At the ωB97M-V/SMD//B3LYP-D4 level, the second saddle point along the reaction path for Ge–Se bond rupture by HF in water-solvated GeH$_{2}$(OH)-SeGeH$_{3}$ (cluster model for GeSe) (3 further explicit waters, etchant at 1 mol/L, associative path; at this point: Ge-Se breaks) shows a Ge–Se(leaving group) Wiberg bond index of 0.07, an intrinsic atomic orbital (IAO) charge on the Ge center of 1.24 e and an intrinsic atomic orbital (IAO) charge of the departing selenium of -0.84 e.